Calculated properties

r2SCAN+rVV10 on rev-vdW-DF2 geometries gives an ordered monolayer of the carboxylic acid C7H6O2 (R-COOH → RCOO* + ½ H2, R = phenyl) on clean tantalum (110) surface (5.21 molecules/nm², 2 per cell) (remark: this kind of calculation missed its lab check; such changes were mostly too negative; a carboxylate has bent over, and binds through its carbon too) an overlayer-induced change in work function ΔW of -1.42 eV. r2SCAN+rVV10 on rev-vdW-DF2 geometries predicts that an ordered monolayer of C6H6O (R-OH → RO* + H*, R = phenyl, H* on a surface anion) on bare rutile TiO2(110) (2.61 molecules per nm², 1 per cell) (remark: this kind of calculation missed its lab check; sensitive to the slab's thickness; such changes were mostly too negative) has a coating-induced work function change Δφ from the vacuum level shift under flat-band conditions of -1.07 eV.